formula	symmetry	method	result
SrFe$_{2}$P$_{2}$O$_{8}$	P2$_{1}$/c	r2SCAN+U	number of electrons in occupied 3d states per Fe atom 6.2; Fe 3d-band center vs. VBM (occupied states) -3.31 eV; number of electrons in occupied 3p states per P atom 1.0; P 3p-band center vs. VBM (occupied states) -6.47 eV; number of electrons in occupied 2p states per O atom 5.1; O 2p-band center vs. VBM (occupied states) -4.24 eV
Zn2PI	I-42d	r2SCAN+rVV10	E$_{form}$ -0.43 eV atom⁻¹
Ba2ZnV2O8	P21/c	r²SCAN	electron effective mass m* 5.10 m0
Cr$_{2}$P$_{3}$	C2/m	r²SCAN	modulus of rigidity (G) 84.1 GPa; Young's modulus E 195 GPa; lateral contraction ratio ν 0.16; calculated density 4.49 g cm⁻³; bulk modulus 95.5 GPa; universal anisotropy factor A$_{U}$ 0.73
TiOCl	Pmmn	r2SCAN+U+rVV10	single-crystal elastic constant C11 106 GPa; single-crystal elastic constant C12 34.9 GPa; single-crystal elastic constant C13 18.7 GPa; single-crystal elastic constant C22 220 GPa; single-crystal elastic constant C23 16.3 GPa; single-crystal elastic constant C33 32.2 GPa
FeCo5	P4/mmm	r²SCAN	L* value 83; a* (CIELAB colour) 0.00; b* 5; C* value in CIELAB color space 5
Ga$_{21}$Ni$_{10}$Y$_{4}$	C2/m	r²SCAN	single-crystal elastic constant C46 -4.7 GPa
BaCaCuSi3	Fmmm	r²SCAN	number of electrons in occupied 5p states per Ba atom 6.0; band center ε_5p − E$_{F}$ of occupied Ba states -13.24 eV; number of electrons in occupied 3d states per Cu atom 9.8; band center ε_3d − E$_{F}$ of occupied Cu states -3.33 eV; number of electrons in occupied 3p states per Si atom 3.5; band center ε_3p − E$_{F}$ of occupied Si states -2.69 eV
CoMoTeO6	P21212	r2SCAN+U+rVV10	electric field gradient V$_{zz}$ at Co -6.40 ×10²¹ V/m²; Co-site field-gradient asymmetry parameter 0.42; Co NQCC (absolute value) 65.0 MHz; frequency of the uppermost Co NQR line 13.7 MHz; electric field gradient V$_{zz}$ at Mo -8.86 ×10²¹ V/m²; Mo-site field-gradient asymmetry parameter 0.63
Ta3SIBr6	P3m1	r2SCAN+rVV10	electron eff. mass (ab plane) 8.9 m0; effective electron mass in the c direction 1.3 m0
SnPd$_{2}$U$_{2}$	P4/mbm	r²SCAN	volume 22.8 Å3/atom
Pd4AuSb	C2/m	r²SCAN	total DOS at the Fermi energy calculated with SOC 0.42 per eV per atom